DFT results

DFT-r2SCAN run on amorphous Hf0.49Zr0.34Te0.17O2 (remark: a learned potential made the glass) finished: low-frequency dielectric constant = 19.5
DFT-r2SCAN run on amorphous Al77Hf23 oxynitride with 5% N (remark: a learned potential made the glass) finished: low-frequency dielectric constant = 11.8
DFT-r2SCAN run on amorphous Si–C–N–H (36 at.% Si, 16 at.% C, 37 at.% N and 11 at.% H, 2.983 g/cc) (remark: a learned potential made the glass) finished: low-frequency dielectric constant = 8.87
DFT-r2SCAN run on amorphous SiAlOxNy (Si:Al = 76:24, O:N = 82:18) (remark: a learned potential made the glass) finished: low-frequency dielectric constant = 5.67